r²SCAN predicts that RhGaSb (F-43m) has a states at Fermi level with spin-orbit coupling of 0.36 per eV per atom. r²SCAN gives Zr2FeCoIr2Al2 (P-4m2) a states at Fermi level with spin-orbit coupling of 0.14 per eV per atom and a cohesive energy with spin-orbit coupling of 5.77 eV/atom. r2SCAN+rVV10 gives CaGaSb (Cmcm) a states at Fermi level with spin-orbit coupling of 0.09 per eV per atom. r²SCAN predicts that Ta5Ge3 (I4/mcm) has a states at Fermi level with spin-orbit coupling of 0.38 per eV per atom.